DFT results

orthorhombic TNSe, two-dimensional (2D) nanosheet, 2 layers by PBE+D3(BJ) -> average distance from each atom to its closest neighbor 2.468 Å, height difference Δz between the highest and lowest atoms 10.78 Å, average interlayer distance d 6.380 Å
SnGeCSi<sub>5</sub> (P1, #1) by r2SCAN -> N(E) within ~0.4 eV of E<sub>F</sub> 0.123 states/eV per atom
GaAlO3 (R3c), (11-20) surface, 9.8 Å film by PBEsol -> specific surface energy 1.8 J/m^2
YInN<sub>2</sub>(110) slab (P4/mmm, #123), 11.9 Å film by PBEsol -> average distance from each atom to its closest neighbor 2.326 Å, slab thickness d between the centres of the outermost atoms 9.542 Å, shortest interatomic distance d<sub>min</sub> 2.279 Å